DFT results

r²SCAN run on Na3Cu2O4 (P21/c) finished: hole mass (along b) = 2.1 m_e